DFT results

Q: What does DFT-r2SCAN give for N on O's site next to interstitial H in monoclinic HfO2 [P21/c] (on the O site with 3 Hf neighbours at a mean 2.08 Å, net spin 1 μB at charge +1 and 0 μB at charge 0) (remark: one charge is never the lowest (negative U); such barriers missed their lab check, and real ones can be far lower)?
A: The ΔEb for electron capture, q = +1 (classical, from potential energy curves along the configuration coordinate) is 1.47 eV.

Q: What does DFT-HSE06 give for a substitutional Pt impurity at the Si site (Pt_Si) in β-trisilicon tetranitride (total magnetization (μB): 0 for q = 0, 1 for q = -1) (remark: such barriers missed their lab check, and real ones can be far lower)?
A: The height of the crossing point above the initial-state minimum in the configuration coordinate diagram, hole capture at q = -1 is 1.02 eV and the Marcus-theory energy barrier to hole capture, initial charge -1 is 0.51 eV.